Calculated properties

With r2SCAN+U, we obtain for Fe<sub>3</sub>Si<sub>2</sub>O<sub>8</sub> [P2<sub>1</sub>/c] a density of 4.08 g/cm³ and an energy above competing phases of 44 meV/atom. In experiments on it, the density is 3.967 g/cm³ (laihunite, directly measured, natural mineral).
With r²SCAN, we obtain for Cd<sub>3</sub>TeSe<sub>2</sub> [Imm2] a density of 5.60 g/cm³ and a cohesive energy of 2.45 eV/atom.
Calculations on BaSnO<sub>2</sub> [P2<sub>1</sub>/c] with r²SCAN yield a density of 6.04 g/cm³, an energy above competing phases of 89 meV/atom and a cohesive energy of 4.94 eV/atom.
With r²SCAN, we obtain for Y4ZrSi3 [P-31m] a density of 4.70 g/cm³, an energy above competing phases of 38 meV/atom, a cohesive energy of 5.29 eV/atom and a states at Fermi level of 0.52 per eV per atom.
With MS2, we obtain for La<sub>4</sub>Ni<sub>3</sub>Rh [Pmm2] a density of 7.79 g/cm³ and a states at Fermi level of 0.72 per eV per atom.
With r²SCAN, we obtain for tetragonal CaTiO<sub>3</sub> [I4/mcm] a density of 4.04 g/cm³, an energy above competing phases of 18 meV/atom and a cohesive energy of 6.49 eV/atom. Measurements on CaTiO3 (Pnma) find a density of 4.1 g/cm³ (293 K).
With r²SCAN, we obtain for ordered Ga<sub>0.75</sub>Al<sub>0.25</sub>P [P-43m] a density of 3.67 g/cm³, an energy above competing phases of 3 meV/atom and a cohesive energy of 3.78 eV/atom.
Calculations on ordered InTe<sub>0.5</sub>Se<sub>0.5</sub> [R3m] with r2SCAN+rVV10 yield a density of 5.56 g/cm³, an energy above competing phases of 19 meV/atom and a cohesive energy of 3.15 eV/atom.